Computed values

r²SCAN ΔSCF on r²SCAN+rVV10 geometries predicts that a surface Ge atom (bonded to H and 2 Ge, and to N of the adsorbate; 1.7 Å below the adsorbate-free surface's top heavy atom) beside reacted NF3 (split into F2N (on Ge) and F (on Ge)) on (2×1)-reconstructed Ge(100) surface with one Ge–OH and one Ge–H per dimer, all Ge–OH on the same side of the row (coverage 0.78 per nm²) (remark: a 3p hole stands in for the 3d one; other products may be lower) has a Ge 3d5/2 binding energy (referenced to the vacuum level of the adsorbate-free surface, calibrated to one measured line) of 34.64 eV, a ΔBE(Ge 3d5/2) vs. the substrate peak of 0.80 eV, a ΔBE_initial(Ge 3d5/2) vs. substrate peak of 0.37 eV and a final-state component of the Ge 3d5/2 CLS (referenced to the substrate line) of 0.43 eV.